Compound & Symmetry & Case & Theory & Remark & Result \\
\hline
EuYGaSi$_{3}$ & Pnma, #62 & - & PBE+U & - & computed gap between occupied and unoccupied bands at the sampled k-points (may overestimate the band gap, reported as 0 below 0.1 eV) 0.00 eV \\
Ta6AsP5 & P-62m & +1% uniaxial strain along [0001] & DFT-PBEsol & - & mean density of states in a window of roughly ±0.4 eV centred on E$_{F}$ 0.325 states/eV per atom; E$_{strained}$ − E$_{unstrained}$ 1.261 meV atom⁻¹; axial stress under uniaxial loading (tensile positive) 2.824 GPa \\
AuTe2I & No. 51 & - & PW91 & doubtful & mean density of states in a window of roughly ±0.2 eV centred on E$_{F}$ 0.116 states/eV per atom \\
Zn3B2Ge3C2 & P-6m2 & - & DFT-PBE & - & heat of formation 0.67 eV atom⁻¹ \\